| Compound | Symmetry | System | Theory | Result |
|---|---|---|---|---|
| SrCoPt3As6 | C2/c | - | PBE | net magnetic moment μ 0.00 μB per atom |
| SnSb2Se2Te2 | R3m | - | LDA | cell volume per atom 28.2 Å3/atom |
| GeSiN2O | Cm | +1% uniaxial strain along [010] | HSE06@PBE | theoretical energy gap 4.86 eV |
| PbHgS2 | R-3m | - | PBEsol | length of lattice vector a 4.048 angstrom; lattice parameter c 19.35 angstrom; ρ_calc 8.562 g/cm3; mean nearest-neighbor separation 2.803 angstrom |